DFT results

[r²SCAN+rVV10] cubic Si(111)/trigonal La₂O₃(0001) interface: ideal work of separation (W_sep) = 1.17 J/m2, interfacial dipole shift = 2.54 eV
[r²SCAN+rVV10] Aea2 Si2CN4(100) on I-42d SiO2(110): ideal work of separation (W_sep) = 1.21 J/m2, interfacial dipole shift = 0.20 eV